First-principles data

compound; space group; case; theory; result
In2ZrCl6; P-3m1; -; r2SCAN+rVV10; me* 0.91 m0
Hf2TiSiC4; P3m1; ordering with P3m1 symmetry, 40% of pairs unlike; HSE06; total energy with respect to the P3m1 configuration with 20% unlike-atom pairs -44.36 meV/atom